First-principles data

Cr2 Ga1 Ta1 in P4/mmm, tetragonal | PBEsol | computed electronic band gap: 0.0 eV
Ga1 Hf2 Nb1 in Cmcm, orthorhombic | r²SCAN | V/N: 19 Å^3/atom
Ge4 Na2 O9 in Pca21, orthorhombic | PBEsol (remark: without LO-TO splitting) | maximum zone-center phonon frequency (no LO-TO splitting): 858 cm-1
In1 La4 Zn2 in R-3m, rhombohedral | r²SCAN | incompressibility: 38 GPa
Cu4 Pd5 in I4/mmm, tetragonal | LDA (remark: doubtful: it includes the strain energy of another functional's geometry) | E_form: -0.1 eV atom⁻¹
Bi3 Ga2 In3 P2 in R3m, rhombohedral, on the lattice of In3Ga2P2Sb3 | r²SCAN | mean nearest-neighbor separation: 2.607 Å | Bi-site bond length averaged over the 4 nearest neighbours: 2.743 Å
Pd2CdIn5 in Amm2, at 3 GPa | r²SCAN (remark: doubtful) | unit-cell parameter a: 8.712 Å | cell length b: 3.822 Å | c-axis length: 9.889 Å | shortest Cd–neighbor distance in the first coordination shell: 2.833 Å
Al5 Co4 Ru1 in P4/mmm, tetragonal | LDA | electronic density of states near the Fermi level (within about 0.2 eV): 0.383 states/eV per atom